Computed values

r²SCAN ΔSCF on r²SCAN+rVV10 geometries run on unpassivated silicon (100) in the p(2×2) tilted-dimer structure, surface Si atom (bonded to 3 Si, and to Ti of the adsorbate; 0.1 Å below the adsorbate-free surface's top heavy atom; one of 2 alike) beside intact adsorbed Ti(OMe)4, surface coverage 0.85 nm⁻² (remark: its lab check passed, but had no case like this) finished: Si 2p3/2 XPS peak position on a binding-energy scale zeroed at the adsorbate-free surface's vacuum level and calibrated with one measured line = 103.62 eV, silicon 2p3/2 core-electron binding energy shift (ΔCEBE) from the same level in the substrate = -0.62 eV, initial-state contribution to the Si 2p3/2 core-level shift relative to the substrate peak = -0.56 eV, final-state relaxation term in BE(Si 2p3/2) − BE(substrate Si 2p3/2) = -0.06 eV